PBEsol gives a Cu-on-Cd substitution (site 3 of 3) in ordered Cd₀.₇₅Zn₀.₂₅Se₀.₂₅Te₀.₇₅ [R3m] (site fraction 1/12) (remark: doubtful: the moment doesn't fit the electron count, so bands are partly filled on this k-mesh) a net spin moment of the cell of 0.551 μB and a largest spin moment on one atom of 0.109 μB.